Simulation summary

At the HSE06 level, self-trapped holes (a peroxide at charge +2) in amorphous In-Ga-Zn oxide (In:Ga:Zn = 1:2:1) (mean over sites at the top of the valence band, Fermi level at the conduction band minimum, against the perfect film) (remark: a learned potential made the glass; not checked against measurements, and a related check on crystals missed) shows a formation energy (charge +2) of 3.62 eV.
At the ωB97M-V//ωB97X-D3(BJ) level, the gas-phase dissociation Rh(NH2)(chd)⁺ → Rh(NH2)⁺ + chd (chd: 1,3-cyclohexadiene) (remark: not checked against measurements) shows a dissociation energy at 0 K of 3.14 eV.
At the rev-vdW-DF2 level, HCHO(ads) on CH-precovered Ir(111) with a CH areal density of 3.9 × 10^14 cm⁻² (1.03 nm² of surface per periodic cell) shows a net Bader charge on the adsorbate of -0.43 e, a work function change on adsorption of -0.02 eV and a highest harmonic wavenumber of the adsorbate of 2933 cm-1.
At the r²SCAN+rVV10 level, an inhibitor layer of butylphosphonic acid (bound by BuPO3H2 → PC4H10O3* + ½ H2) on Mo (110), bare (cell footprint 1.54 nm²) (remark: this method missed its lab check on layers' densities and losses) shows a reaction energy per added molecule (from 0 to 0.7 per nm²) of -3.11 eV, a reaction energy per added molecule (from 0.7 to 1.3 per nm²) of -3.07 eV, a reaction energy per added molecule (from 1.3 to 2 per nm²) of -3.09 eV, a reaction energy per added molecule (from 2 to 2.6 per nm²) of -3.05 eV, a reaction energy per added molecule (from 2.6 to 3.3 per nm²) of -3.13 eV and a reaction energy per added molecule (from 3.3 to 3.9 per nm²) of -3.44 eV.
At the transition-state theory on rev-vdW-DF2//r²SCAN+rVV10 level, dicarbonyl(cyclopentadienyl)cobalt adsorbed on methylated amorphous SiO2 (a model of SiOCH), with 2.8 Si-CH3 and 1.4 OH per nm² (1.45 nm² cell, gas at 10 Pa) (remark: not checked against measurements; one patch of a glass that a learned potential made; the slab may have a lower form) shows a log10 of the equilibrium fractional coverage by the intact molecule, ignoring reactions (250 °C) of -8.4.
At the r²SCAN+rVV10 level, an isolated slab with 8 metal-atom layers built from bulk ferroelectric Pca21 Hf₀.₅Zr₀.₅O₂ in the (011) orientation (polar axis c, Hf and Zr in alternate planes, with 2 × (F⁻ added on the positive face and O replaced by F on the negative face) per 37 Å² cell, faces named by its polarization as cut) (remark: not checked against measurements; the film left that phase as it relaxed, and what it became depends on the search) shows a spacing between cation layers 1 and 2 (counted from the polarization's positive face) of 1.518 Å, a spacing between cation layers 2 and 3 (counted from the polarization's positive face) of 1.855 Å, a spacing between cation layers 3 and 4 (counted from the polarization's positive face) of 1.703 Å, a spacing between cation layers 4 and 5 (counted from the polarization's positive face) of 1.712 Å, a spacing between cation layers 5 and 6 (counted from the polarization's positive face) of 1.703 Å and a spacing between cation layers 6 and 7 (counted from the polarization's positive face) of 1.854 Å.
At the PBEsol with spin-orbit coupling level, monolayer GeS in the SnS structure (under -1% biaxial strain, relaxed from a polar initial structure) (remark: not checked against measurements) shows a calculated band gap of 1.0 eV.
At the B2GP-PLYP-D3(BJ)//ωB97X-D3(BJ) level, the gas-phase DI channel e⁻ + IrBr₃ → 2e⁻ + IrBr₂⁺ + Br (remark: not checked against measurements; a ground state's spin is unsure) shows a thermochemical threshold energy at 0 K of 11.68 eV.
At the r²SCAN+rVV10 level, the reaction O-H* + Mo(NMe2)4 → O-Mo(NMe2)3* + HNMe2 (Mo(NMe2)4 = tetrakis(dimethylamido)molybdenum) at a full inhibitor layer of acetylacetone (enol) (bound by Hacac + OH* → C5H7O2* + H2O; 3.6 per nm²) on OH-terminated amorphous Al₂O₃ (7.2 OH nm⁻²) (cell footprint 1.11 nm²) (remark: a surface atom is drawn up, over an unknown barrier; an unconfirmed saddle; one patch of a glass that a learned potential made; the slab has a lower form) shows a reacting H-N distance at the transition state of 1.36 Å, a reacting Mo-O distance at the transition state of 2.17 Å, a reacting O-H distance at the transition state of 1.14 Å and a reacting Mo-N distance at the transition state of 2.27 Å.
According to ωB97M-V//ωB97X-D3(BJ), PtH → Pt + H (gas phase) (remark: not checked against measurements; a ground state's spin is unsure) has a bond dissociation energy at 0 K of 3.43 eV.
According to r2SCAN, a Ga atom (neighbours O at 1.82, 1.83, 1.87 and 1.88 Å; nearest metal Ga at 2.90 Å; 4.58 Å from the defect) at an O vacancy holding one H (charge 0; as H on metal; the missing O was bonded to 4 Ga; nearest metals Ga at 1.6 Å, Ga at 2.0 Å, Ga at 2.2 Å, Ga at 2.2 Å and Ga at 3.3 Å) in non-crystalline Ga₂O₃ (remark: not checked against measurements; a learned potential made the glass; it may ionize in a larger cell; this method's Ga and In couplings were 30 to 70% too small in two measured radicals; the isotropic part lacks core polarization; this form is never the stable one in HSE06) has an isotropic ⁶⁹Ga hyperfine coupling of 107 MHz, a principal ⁶⁹Ga hyperfine value (smallest in size) of 103 MHz, a principal ⁶⁹Ga hyperfine value (middle in size) of 103 MHz and a principal ⁶⁹Ga hyperfine value (largest in size) of 115 MHz.
According to HSE06, a threefold-coordinated Si atom with one dangling bond and three C neighbours, near the interface between SiO₂ and 4H-SiC(112̄0) (site 0.8 Å into 4H-SiC from slab interface 1) (remark: one site in one model) has a net spin moment (charge state +1) of 0.00 μB, a length of the Si atom's shortest bond, to C (charge state +1) of 1.749 Å and an intrinsic atomic orbital (IAO) charge of the Si atom (charge state +1) of 1.19 e.
According to optB88-vdW//r²SCAN+rVV10, dicarbonyl(methylcyclopentadienyl)(nitrosyl)molybdenum adsorbed on a full inhibitor layer of bis(dimethylamino)dimethylsilane (bound by SiMe2(NMe2)2 → SiC4H12N* + C2H6N*; 1.3 per nm²) on W (110), bare (cell footprint 1.48 nm²) (remark: not checked against measurements) has a molecular adsorption energy (negative if bound) of -0.51 eV.
At the RPBE + transition-state theory with a kT/h prefactor level, a-HfO₂/a-InGaZnO₄ interface with a nearby oxygen vacancy (1.5 Å into the amorphous HfO2 from interface 2, total charge 0, reaction: the O vacancy + H2 → 2 H on its cations) (remark: one path at one site in one model; not checked against measurements) shows a log10 of the zero-point-corrected reverse rate per second (at 125 °C) of 2.4 and a log10 of the zero-point-corrected reverse rate per second (at 400 °C) of 6.9.
According to ωB97X-D3(BJ), the transition state of the gas-phase ligand metathesis of InF₃ with Si₂H₆ yielding InHF₂ and SiH₃SiH₂F (singlet pathway) has a Si-F distance (forming bond) of 1.93 Å and a Si-F Mayer bond order (forming bond) of 0.51.
According to B2GP-PLYP-D3(BJ)//ωB97X-D3(BJ), gaseous MnMe(CO)3 (name: tricarbonyl(methyl)manganese) (remark: not checked against measurements; the double hybrid and the other functionals disagree; spin-contaminated) has an anion vertical detachment energy of 1.03 eV.
According to a collision-limit estimate on PBE0-D3(BJ), the gas-phase reaction SnMe3(OSiH3) → SnMe2(OSiH3) + Me (remark: not checked against measurements) has a log10 of an upper bound on the high-pressure rate constant in s⁻¹ (200 °C) of -13.0, a log10 of an upper bound on the high-pressure rate constant in s⁻¹ (300 °C) of -7.6 and a log10 of an upper bound on the high-pressure rate constant in s⁻¹ (400 °C) of -3.8.
At the r²SCAN+rVV10 level, the reaction Si-O + H2 → Si-H + H-O of one molecule with one Si-O bond in 7 at.% F-doped silica glass (SiOF) modeled as Si₃₆F₈O₆₈ (reactant geometry with the molecule by one typical bond, r(Si–O) = 1.62 Å, θ(Si–O–Si) = 150°, CN(attacked Si) = 4 O, CN(leaving O) = 2 Si) (remark: the glass is a bond-switching model) shows a distance from the attacked Si to the leaving O of 1.62 Å, a distance from the attacked Si to the molecule's attacking H of 4.25 Å, a distance from the molecule's attacking H to the transferred H of 0.75 Å and a distance from the leaving O to the transferred H of 5.39 Å.
According to CCSD(T)//ωB97X-D3(BJ), the gas-phase dissociative ionization e⁻ + PEt3 → PEt2⁺ + C2H5 + 2 e⁻ (remark: not checked against measurements) has a thermochemical threshold energy at 0 K of 10.49 eV.
At the RPBE//PBE0-D3(BJ) level, the gas-phase reaction cyclo[CH(CH(CH3)2)CH2CH2CH(CH3)CH2CH2] → cyclo[C(CH3)CH2CH2CH(CH(CH3)2)CH2CH] + H2 (remark: not checked against measurements) shows a reaction enthalpy at 298 K of 73.9 kJ/mol.
According to r2SCAN, an O atom (neighbours Ga at 1.87 Å (which has 4 O), Ga at 1.88 Å (3 O), In at 2.15 Å (5 O); 3.97 Å from the defect) at an O vacancy holding one H (charge 0; as H on metal; the missing O was bonded to 3 In and 1 Ga; nearest metals In at 2.1 Å, In at 2.4 Å, Ga at 2.6 Å, In at 3.0 Å and In at 3.0 Å) in amorphous multicomponent oxide with In, Ga and Zn cations in a mole ratio of 4:1:1 (remark: not checked against measurements; a learned potential made the glass; this form is never the stable one in HSE06) has an isotropic ¹⁷O hyperfine coupling of -45.4 MHz, a principal ¹⁷O hyperfine value (smallest in size) of -34.1 MHz, a principal ¹⁷O hyperfine value (middle in size) of -34.6 MHz and a principal ¹⁷O hyperfine value (largest in size) of -67.6 MHz.
At the LC-ωPBE-D3(BJ)/SMD//B3LYP-D4 level, the aqueous cleavage of the In-O bond of In(OH)2(H2O)-OSn(OH)3 (a cluster model of an oxide of In, Ga, Zn or Sn, such as IGZO or ITO) by OH⁻ (3 additional explicit water molecules, 1 M etchant, hydrolysis) (remark: this method missed its lab check; includes the metal's uptake of water; the metal may hold too few waters; forms with a further bridge, which can be much lower, were left out) shows a Gibbs energy of the reactant complex relative to the separated reactants (25 °C) of -114.1 kJ/mol, a Gibbs energy of the transition state relative to the separated reactants (In-O breaks, 25 °C) of -76.3 kJ/mol and a Gibbs energy of the product complex relative to the separated reactants (25 °C) of -85.8 kJ/mol.
According to LAK + Boltzmann transport with a constant relaxation time, RhLu (space group Pm3̄m, no. 221) (after r2SCAN structural relaxation) (remark: the same calculation in r2SCAN missed its lab check on Hall coefficients for a constant mean free path; the mean Hall coefficient's sign depends on the scattering that is assumed) has an ordinary weak-field Hall coefficient at 295 K (negative if electron-like) of 3.29 ×10⁻¹⁰ m³/C.
At the B2GP-PLYP-D3(BJ)//ωB97X-D3(BJ) level, the dissociative attachment of a free electron to ClOF (gas phase, products ClO⁻ and F) (remark: not checked against measurements) shows a thermochemical threshold energy at 0 K of -0.73 eV.